Crystal  System  Theory  Remark  Result
gaseous SiEt  name: ethylsilicon  r2SCAN-D4//ωB97X-D3(BJ)  not checked against measurements  ionisation energy (vertical) 7.18 eV; adiabatic ionization potential 6.86 eV; vertical electron affinity 1.00 eV; VDE of the anion 1.13 eV
gaseous WCl3Br  name: bromotrichlorotungsten  r2SCAN-D4//ωB97X-D3(BJ)  not checked against measurements  ionisation energy (vertical) 8.07 eV; adiabatic ionization potential 7.88 eV; vertical electron affinity 1.45 eV; EA (adiabatic) 2.00 eV; VDE of the anion 2.59 eV
gaseous CaI2  name: calcium diiodide  B2GP-PLYP-D3(BJ)//ωB97X-D3(BJ)  not checked against measurements  ionisation energy (vertical) 9.07 eV; adiabatic IE with rearrangement upon ionization 8.49 eV; EA (adiabatic) 1.26 eV
gaseous RuO2(OH)  name: hydroxodioxoruthenium  PBE0-D3(BJ)//ωB97X-D3(BJ)  not checked against measurements; the double hybrid and the other functionals disagree  ionisation energy (vertical) 10.29 eV
gaseous MoO(NMe2)  name: (dimethylamido)oxomolybdenum  CCSD(T)//ωB97X-D3(BJ)  not checked against measurements  ionisation energy (vertical) 7.27 eV; adiabatic ionization potential 7.22 eV; vertical electron affinity 0.74 eV; EA (adiabatic) 0.85 eV; VDE of the anion 0.84 eV
gaseous furan  -  ωB97M-V//ωB97X-D3(BJ)  -  ionisation energy (vertical) 8.93 eV; adiabatic ionization potential 8.70 eV
gaseous SiH3(iPr-amd)  name: (N,N'-diisopropylacetamidinato)silane  ωB97M-V//ωB97X-D3(BJ)  not checked against measurements  ionisation energy (vertical) 7.95 eV; adiabatic IE with rearrangement upon ionization 7.12 eV
gaseous SnCl4(OMe2)  name: tetrachloro(dimethyl ether)tin  B2GP-PLYP-D3(BJ)//ωB97X-D3(BJ)  not checked against measurements  ionisation energy (vertical) 11.06 eV; adiabatic ionization potential (cation consists of loosely bound fragments) 9.92 eV; vertical electron affinity 1.10 eV; adiabatic electron affinity for forming the anion as weakly bound fragments 2.29 eV; vertical detachment energy of the anion (weakly bound fragments) 3.49 eV
gaseous TiOF  name: fluorooxotitanium  r2SCAN-D4//ωB97X-D3(BJ)  not checked against measurements; an electronic state is unsure  ionisation energy (vertical) 8.39 eV; adiabatic ionization potential 7.70 eV; vertical electron affinity 1.38 eV
gaseous SiFBrI  name: bromofluoroiodosilyl radical  B2GP-PLYP-D3(BJ)//ωB97X-D3(BJ)  not checked against measurements  ionisation energy (vertical) 8.73 eV; vertical electron affinity 2.01 eV; EA (adiabatic) 2.97 eV; VDE of the anion 3.60 eV
gaseous CF2  name: difluorocarbene  CCSD(T)//ωB97X-D3(BJ)  -  ionisation energy (vertical) 12.25 eV; adiabatic ionization potential 11.41 eV; EA (adiabatic) 0.14 eV
gaseous InBrI  name: bromoiodoindium  r2SCAN-D4//ωB97X-D3(BJ)  not checked against measurements  ionisation energy (vertical) 8.41 eV; adiabatic ionization potential 7.70 eV; EA (adiabatic) 3.18 eV
gaseous Nb(OEt)3  name: triethoxoniobium  r2SCAN-D4//ωB97X-D3(BJ)  not checked against measurements  ionisation energy (vertical) 5.31 eV; adiabatic ionization potential 5.24 eV
gaseous ZrCl3(OiPr)  name: trichloro(isopropoxo)zirconium  PBE0-D3(BJ)//ωB97X-D3(BJ)  not checked against measurements  ionisation energy (vertical) 10.55 eV; adiabatic ionization potential 9.92 eV; vertical electron affinity 0.26 eV; EA (adiabatic) 0.94 eV; VDE of the anion 1.84 eV
gaseous SeH(NEtMe)  name: (ethylmethylamido)hydridoselenium  r2SCAN-D4//ωB97X-D3(BJ)  not checked against measurements  ionisation energy (vertical) 8.57 eV; adiabatic electron affinity for forming the anion as weakly bound fragments 0.77 eV; vertical detachment energy of the anion (weakly bound fragments) 2.56 eV
gaseous AuMe  name: methylgold  B2GP-PLYP-D3(BJ)//ωB97X-D3(BJ)  not checked against measurements  ionisation energy (vertical) 9.54 eV; adiabatic ionization potential 9.47 eV; vertical electron affinity 0.47 eV; EA (adiabatic) 0.54 eV; VDE of the anion 0.64 eV